Computed values

Si dangling bond with two N and one O back bonds near the Si(001)/Si4O5N2 interface, 1.9 Å into the amorphous Si4O5N2 from interface 1, total charge 0, reaction: Si-F + H2O → Si-OH + HF
functional: r²SCAN
remark: one path at one site in one model; only H's modes are counted, with one too many at the saddle; not checked against measurements
zero-point correction to the forward barrier (with hydrogen): -0.085 eV
zero-point correction to the forward barrier (with deuterium): -0.060 eV
zero-point correction to the reverse barrier (with hydrogen): -0.062 eV
zero-point correction to the reverse barrier (with deuterium): -0.044 eV
zero-point correction to the reaction energy (with hydrogen): -0.023 eV
zero-point correction to the reaction energy (with deuterium): -0.016 eV

Ge dangling bond backed by two Si and one Ge near the interface of SiO2 on relaxed Si0.5Ge0.5(001), 0.5 Å into the Si0.5Ge0.5 from interface 2, total charge 0, reaction: Ge• + H2O → Ge-OH + H
functional: r²SCAN
remark: one path at one site in one model; the released atom ends up bonded, not free; only H's modes are counted; not checked against measurements
zero-point correction to the forward barrier (with hydrogen): -0.204 eV
zero-point correction to the forward barrier (with deuterium): -0.145 eV
zero-point correction to the reverse barrier (with hydrogen): -0.087 eV
zero-point correction to the reverse barrier (with deuterium): -0.062 eV
zero-point correction to the reaction energy (with hydrogen): -0.117 eV
zero-point correction to the reaction energy (with deuterium): -0.083 eV